Simulation summary

Formula & Space group & Theory & Shear modulus [GPa] & Young's modulus E [GPa] \\
\hline
PdBi₂ intermetallic & Pa3̄ & r2SCAN+rVV10 & 19 & 54 \\
nickel aluminum titanium oxide NiAl₆TiO₁₂ & R3̄ & DFT-r2SCAN & 134 & 338 \\
KFe10Ge4As & P4/m & DFT-r2SCAN & 40 & 105 \\
manganese tungsten nitride Mn₃WN₄ & Pmn2₁ & DFT-r2SCAN & 44 & 120 \\